At the DFT (LDA) level, the neutral point defect As(Ga) in CuAu-ordered Ga0.5Al0.5As (64-atom cell) shows a mean radial displacement of the defect's first coordination shell (positive outward) of 0.138 Å and a greatest distance moved by any host atom of 0.138 Å.

According to MACE-MPA-0 (machine-learned potential), the (100) surface plane of ordered Hf0.5Zr0.5O2 in P21 (5.1 Å film) has a surface energy σ of 1.22 J/m2.